DFT results

Compound; Space group; Case; Method; Remark; Result
germanium (Ge); Fd3̄m; under a constant hydrostatic pressure of 8 GPa, in tension along [100], other stresses relaxed, stress and strain counted from the hydrostatic state; DFT (r2SCAN); -; "transverse strain (perpendicular to the load and to [010], at 1% tensile strain) -0.3 %; transverse strain (perpendicular to the load and to [010], at 2.5% tensile strain) -0.8 %; transverse strain (perpendicular to the load and to [010], at 5% tensile strain) -1.5 %; transverse strain (perpendicular to the load and to [010], at 7.5% tensile strain) -2.1 %; transverse strain (perpendicular to the load and to [010], at 10% tensile strain) -2.7 %; transverse strain (perpendicular to the load and to [010], at 12.5% tensile strain) -3.2 %"
Si; Fd-3m; in tension along [210], other stresses relaxed; DFT (r2SCAN); -; "transverse strain (perpendicular to the load and to [001], at 1% tensile strain) -0.1 %; transverse strain (perpendicular to the load and to [001], at 2.5% tensile strain) -0.3 %; transverse strain (perpendicular to the load and to [001], at 5% tensile strain) -0.6 %; transverse strain (perpendicular to the load and to [001], at 7.5% tensile strain) -0.8 %; transverse strain (perpendicular to the load and to [001], at 10% tensile strain) -0.9 %; transverse strain (perpendicular to the load and to [001], at 12.5% tensile strain) -1.0 %"
CoSi2; Fm-3m; fluorite-type structure, under a constant hydrostatic pressure of 8 GPa, in tension along [100], other stresses relaxed, stress and strain counted from the hydrostatic state; DFT (r2SCAN); "run without spin, though a magnetic state lies lower at the highest stress; past the first instability in r2SCAN"; "transverse strain (perpendicular to the load and to [010], at 30% tensile strain) -8.0 %; transverse strain (perpendicular to the load and to [010], at 32.5% tensile strain) -8.4 %; transverse strain (perpendicular to the load and to [010], at 35% tensile strain) -8.7 %; transverse strain (perpendicular to the load and to [010], at 37.5% tensile strain) -9.0 %; transverse strain (perpendicular to the load and to [010], at 40% tensile strain) -9.3 %; transverse strain (perpendicular to the load and to [010], at 42.5% tensile strain) -9.5 %"
copper (Cu); Fm3̄m; under a constant hydrostatic pressure of 4 GPa, in tension along [111], other stresses relaxed, stress and strain counted from the hydrostatic state; DFT (r2SCAN); past the first instability in r2SCAN; "transverse strain (along [1-10], at 12.5% tensile strain) -2.2 %; transverse strain (along [1-10], at 15% tensile strain) -2.5 %; transverse strain (along [1-10], at 17.5% tensile strain) -2.7 %; transverse strain (along [1-10], at 18.1% tensile strain) -2.8 %; transverse strain (along [1-10], at 18.8% tensile strain) -2.8 %; transverse strain (along [1-10], at 20% tensile strain) -2.9 %"
titanium(III) nitride (TiN); Fm3̄m; in compression along [111], other stresses relaxed; DFT (r2SCAN); -; "transverse strain (along [1-10], at 12% compressive strain) 3.6 %; transverse strain (along [1-10], at 14% compressive strain) 4.4 %; transverse strain (along [1-10], at 16% compressive strain) 5.3 %; transverse strain (along [1-10], at 18% compressive strain) 6.3 %; transverse strain (along [1-10], at 19.3% compressive strain) 7.1 %; transverse strain (along [1-10], at 20% compressive strain) 7.6 %"
GaN; P63mc; ordered alloy with Al on 1 of 4 Ga sites, wurtzite structure, neutral Ga3AlN4 cell of symmetry P3m1, Al fills whole (0001) planes, in tension along [0001], other stresses relaxed; DFT (r2SCAN); -; "transverse strain (along [2-1-10], at 14% tensile strain) -1.3 %; transverse strain (along [2-1-10], at 14.5% tensile strain) -1.2 %; transverse strain (along [2-1-10], at 15% tensile strain) -1.2 %; transverse strain (along [2-1-10], at 15.6% tensile strain) -1.2 %; transverse strain (along [2-1-10], at 16.2% tensile strain) -1.1 %; transverse strain (along [2-1-10], at 17.5% tensile strain) -0.9 %"
indium monophosphide (InP); F4̄3m; under a constant hydrostatic tension of 2 GPa, in tension along [100], other stresses relaxed, stress and strain counted from the hydrostatic state; DFT (r2SCAN); -; "transverse strain (perpendicular to the load and to [010], at 15% tensile strain) -3.8 %; transverse strain (perpendicular to the load and to [010], at 17.5% tensile strain) -4.1 %; transverse strain (perpendicular to the load and to [010], at 20% tensile strain) -4.5 %; transverse strain (perpendicular to the load and to [010], at 22.5% tensile strain) -4.7 %; transverse strain (perpendicular to the load and to [010], at 25% tensile strain) -4.9 %; transverse strain (perpendicular to the load and to [010], at 27.5% tensile strain) -5.1 %"
Si3N4; P63/m; β-Si3N4-type structure, in tension along [2-1-10], other stresses relaxed; DFT (r2SCAN); -; "transverse strain (perpendicular to the load and to [0001], at 1% tensile strain) -0.4 %; transverse strain (perpendicular to the load and to [0001], at 2.5% tensile strain) -1.0 %; transverse strain (perpendicular to the load and to [0001], at 5% tensile strain) -2.1 %; transverse strain (perpendicular to the load and to [0001], at 7.5% tensile strain) -3.1 %; transverse strain (perpendicular to the load and to [0001], at 10% tensile strain) -4.1 %; transverse strain (perpendicular to the load and to [0001], at 12.5% tensile strain) -5.0 %"
aluminium (Al); Fm3̄m; in tension along [100], other stresses relaxed; DFT (r2SCAN); past the first instability in r2SCAN; "transverse strain (perpendicular to the load and to [010], at 20% tensile strain) -3.6 %; transverse strain (perpendicular to the load and to [010], at 22.5% tensile strain) -3.7 %; transverse strain (perpendicular to the load and to [010], at 25% tensile strain) -3.9 %; transverse strain (perpendicular to the load and to [010], at 27.5% tensile strain) -4.0 %; transverse strain (perpendicular to the load and to [010], at 30% tensile strain) -4.2 %; transverse strain (perpendicular to the load and to [010], at 32.5% tensile strain) -4.3 %"
elemental rhodium (Rh); Fm3̄m; under a constant hydrostatic pressure of 4 GPa, in tension along [100], other stresses relaxed, stress and strain counted from the hydrostatic state; DFT (r2SCAN); "run without spin, though a magnetic state lies lower at the highest stress; past the first instability in r2SCAN"; "transverse strain (along [010], at 27.5% tensile strain) -6.0 %; transverse strain (along [010], at 30% tensile strain) -6.4 %; transverse strain (along [010], at 32.5% tensile strain) -6.7 %; transverse strain (along [010], at 35% tensile strain) -7.0 %; transverse strain (along [010], at 37.5% tensile strain) -7.2 %"
lithium metaniobate (LiNbO₃); R3c; LiNbO3-type structure, in tension along [10-1-1], other stresses relaxed; DFT (r2SCAN); -; "transverse strain (perpendicular to the load and to [-12-10], at 1% tensile strain) -0.3 %; transverse strain (perpendicular to the load and to [-12-10], at 2.5% tensile strain) -0.6 %; transverse strain (perpendicular to the load and to [-12-10], at 5% tensile strain) -1.2 %; transverse strain (perpendicular to the load and to [-12-10], at 7.5% tensile strain) -1.6 %; transverse strain (perpendicular to the load and to [-12-10], at 8.8% tensile strain) -1.8 %; transverse strain (perpendicular to the load and to [-12-10], at 10% tensile strain) -2.0 %"
Ta; Im-3m; under a constant hydrostatic tension of 2 GPa, in tension along [111], other stresses relaxed, stress and strain counted from the hydrostatic state; DFT (r2SCAN); "the structure may change to another form before the highest stress; past the first instability in r2SCAN"; "transverse strain (along [1-10], at 35% tensile strain) -8.2 %; transverse strain (along [1-10], at 37.5% tensile strain) -8.6 %; transverse strain (along [1-10], at 40% tensile strain) -9.1 %; transverse strain (along [1-10], at 42.5% tensile strain) -9.7 %"